- monoclinic ScAlN2 (P2/m): PBEsol average Al-site bond length (6 nearest neighbors) 2.101 Å
- monoclinic aluminum niobate: PBEsol average Al-site bond length (6 nearest neighbors) 1.913 Å
- monoclinic InAlO3 (C2/m): r2SCAN average Al-site bond length (6 nearest neighbors) 1.957 Å
- monoclinic Y2AlInN4 (Cm): PBE average Al-site bond length (6 nearest neighbors) 2.280 Å
- monoclinic YAlGa2N4 (Cm): PBE average Al-site bond length (6 nearest neighbors) 2.125 Å
- monoclinic Al2Sc3N5 (C2/m): PBEsol average Al-site bond length (6 nearest neighbors) 2.126 Å
- monoclinic LiAlBiNbO6 (Pm): PBEsol average Al-site bond length (6 nearest neighbors) 1.938 Å
- monoclinic La2ScAlO6 (P21/c): PBEsol average Al-site bond length (6 nearest neighbors) 1.919 Å